DFT results

Q: What does r2SCAN give for Ni substituting for Al at the Σ5 (310)[001] symmetric tilt grain boundary in θ-CuAl2 (with 2.2 solute atoms per square nanometre) (remark: may include another fault beside the boundary)?
A: The closest Ni-Al approach is 2.31 Å, the closest Ni-Cu approach is 2.54 Å and the solute-induced expansion normal to the boundary (relative to the clean boundary) is -0.25 Å.